rigid-ion Morse (force field) run on tetragonal zirconia (ZrO2) (No. 137), [001] axis strained uniaxially by -1.5% (remark: doubtful: this method may have relaxed the cell to another structure than the given one) finished: minimum optical phonon frequency ω_min at the Γ point (imaginary modes negative) = 446.3 cm⁻¹
PBE run on cubic Ni2CuSn (No. 216) finished: computed band-gap energy = 0.00 eV
WC run on SbVC2, 2D slab, biaxially strained in plane by -1.2% finished: computed band-gap energy = 0.62 eV
PW91 run on CuPt-ordered InP0.5As0.5 (No. 160), under biaxial strain of +1.5% in the (0001) plane (remark: without LO-TO splitting) finished: highest phonon wavenumber at q = 0 (without LO–TO splitting) = 288 cm⁻¹
TPSS run on HfTiO4 (I41md), +0.75% biaxial strain in the (001) plane finished: computed lowest direct bandgap = 2.554 eV
PET-OMAD-S (machine-learned potential) run on trigonal Cd2HgS2Se (No. 156) finished: atomic volume = 26.0 A^3/atom
r²SCAN run on stannite copper cadmium germanium selenide finished: atomic volume = 23.1 A^3/atom
PBEsol run on hexagonal ordered K0.5Li0.5Te (No. 194) finished: lattice parameter a = 4.885 Å, lattice constant c = 13.16 Å, ρ_calc = 3.679 g/cm³, mean nearest-neighbour distance = 3.018 Å, minimum first-shell distance around Li = 3.141 Å, maximum first-shell Li–neighbour separation r_max = 3.141 Å
PBEsol run on rhombohedral ordered Cs0.75Rb0.25Cl0.25I0.75 (No. 166) finished: hole effective mass m_h* harmonically averaged over directions = 0.766 m₀, VRH shear modulus G = 8.50 GPa, Young's modulus (Voigt–Reuss–Hill average) = 21.22 GPa, C11 = 25.39 GPa, C12 = 8.35 GPa
r²SCAN run on monoclinic Nb4AlN5 (No. 12), under biaxial strain of -3% in the (100) plane finished: lattice parameter a = 10.63 Å, unit-cell edge length b = 2.968 Å, lattice constant c = 7.265 Å, ρ_calc = 7.721 g/cm³, mean nearest-neighbour distance = 2.080 Å, minimum first-shell distance around Al = 1.968 Å
PBE run on tetragonal ordered Mg0.5Zn0.5O (No. 123), biaxially strained by -2.25% in the (100) plane, cell otherwise fixed finished: minimum optical phonon frequency ω_min at the Γ point (imaginary modes negative) = 183.1 cm⁻¹, orientationally averaged electronic relative permittivity ε_r,∞ = 4.178
r²SCAN run on tetragonal ordered Sn0.2Si0.8C (No. 82) finished: hole effective mass m_h* harmonically averaged over directions = 0.465 m₀